Computed values

We ran r²SCAN on NiAg3Au12 intermetallic (P4/mmm, No. 123) and found that its PDOS(E_F) of nickel 3d orbitals per eV per atom of Ni is 1.06, its PDOS(E_F) of silver 4d orbitals per eV per atom of Ag is 0.038 and its PDOS(E_F) of gold 5d orbitals per eV per atom of Au is 0.090.
We ran r²SCAN+rVV10 on Nd2BC (C2/m, No. 12) and found that its PDOS(E_F) of neodymium 5d orbitals per eV per atom of Nd is 0.75, its PDOS(E_F) of boron 2p orbitals per eV per atom of B is 0.18 and its PDOS(E_F) of carbon 2p orbitals per eV per atom of C is 0.16.
We ran r²SCAN on BaGeSi (Pmmm, No. 47) and found that its PDOS(E_F) of barium 5d orbitals per eV per atom of Ba is 0.36, its PDOS(E_F) of germanium 4s orbitals per eV per atom of Ge is 0.045, its PDOS(E_F) of germanium 4p orbitals per eV per atom of Ge is 0.38 and its PDOS(E_F) of silicon 3p orbitals per eV per atom of Si is 0.19.
We ran r²SCAN on ThVB4 (Cmmm) and found that its PDOS(E_F) of thorium 6d orbitals per eV per atom of Th is 0.12, its PDOS(E_F) of thorium 5f orbitals per eV per atom of Th is 0.066, its PDOS(E_F) of vanadium 3d orbitals per eV per atom of V is 0.24 and its PDOS(E_F) of boron 2p orbitals per eV per atom of B is 0.022.
When La2PtCu3 intermetallic (Fmmm, No. 69) is calculated with r²SCAN, the PDOS(E_F) of lanthanum 5d orbitals per eV per atom of La is 1.27, the PDOS(E_F) of lanthanum 4f orbitals per eV per atom of La is 0.12, the PDOS(E_F) of platinum 5d orbitals per eV per atom of Pt is 0.20 and the PDOS(E_F) of copper 3d orbitals per eV per atom of Cu is 0.095.
We ran r²SCAN on AuTaS2 (gold tantalum sulfide) (P63/mmc, No. 194) and found that its PDOS(E_F) of gold 5d orbitals per eV per atom of Au is 0.014, its PDOS(E_F) of tantalum 5d orbitals per eV per atom of Ta is 0.23 and its PDOS(E_F) of sulfur 3p orbitals per eV per atom of S is 0.026.
We ran r²SCAN on CuMn2S4 (copper manganese sulfide) (Fd-3m, No. 227) and found that its PDOS(E_F) of copper 3d orbitals per eV per atom of Cu is 0.19, its PDOS(E_F) of manganese 3d orbitals per eV per atom of Mn is 0.43 and its PDOS(E_F) of sulfur 3p orbitals per eV per atom of S is 0.35.
When Sc4MgIn5 (P4/mmm) is calculated with r²SCAN, the PDOS(E_F) of scandium 3d orbitals per eV per atom of Sc is 0.91, the PDOS(E_F) of indium 5s orbitals per eV per atom of In is 0.046 and the PDOS(E_F) of indium 5p orbitals per eV per atom of In is 0.33.
When Ta3GaB2 (tantalum gallium boride) (P63/mmc, No. 194) is calculated with r²SCAN, the PDOS(E_F) of tantalum 5d orbitals per eV per atom of Ta is 0.43, the PDOS(E_F) of gallium 4s orbitals per eV per atom of Ga is 0.013, the PDOS(E_F) of gallium 4p orbitals per eV per atom of Ga is 0.087 and the PDOS(E_F) of boron 2p orbitals per eV per atom of B is 0.054.
When AuSn4As2 (P-1) is calculated with r²SCAN+rVV10, the PDOS(E_F) of gold 5d orbitals per eV per atom of Au is 0.088, the PDOS(E_F) of tin 5s orbitals per eV per atom of Sn is 0.094, the PDOS(E_F) of tin 5p orbitals per eV per atom of Sn is 0.37, the PDOS(E_F) of arsenic 4s orbitals per eV per atom of As is 0.043 and the PDOS(E_F) of arsenic 4p orbitals per eV per atom of As is 0.27.
When LaPd2Au intermetallic (R-3m, No. 166) is calculated with r²SCAN, the PDOS(E_F) of lanthanum 5d orbitals per eV per atom of La is 0.62, the PDOS(E_F) of lanthanum 4f orbitals per eV per atom of La is 0.042, the PDOS(E_F) of palladium 4d orbitals per eV per atom of Pd is 0.12 and the PDOS(E_F) of gold 5d orbitals per eV per atom of Au is 0.094.
We ran r²SCAN on ScAg6Zn8 intermetallic (R-3, No. 148) and found that its PDOS(E_F) of scandium 3d orbitals per eV per atom of Sc is 0.96, its PDOS(E_F) of silver 4d orbitals per eV per atom of Ag is 0.034 and its PDOS(E_F) of zinc 3d orbitals per eV per atom of Zn is 0.005.